Computed values

Compound	System	Functional	Remark	Minimum adsorbate–substrate bond length d(Cl–Pt) [Å]	Longest Cl–Pt bond length to the surface [Å]	Δz above the uppermost heavy atom of the adsorbate-free surface [Å]
Pt(111) (clean surface)	Cl atom (bonded to 3 Pt of the surface) of reacted Si2Cl6 (split into Cl3Si (on Pt), Cl2Si (on Pt) and Cl (on Pt)), surface coverage 0.94 nm⁻²	r2SCAN+rVV10	other products may be lower	2.45	2.52	1.8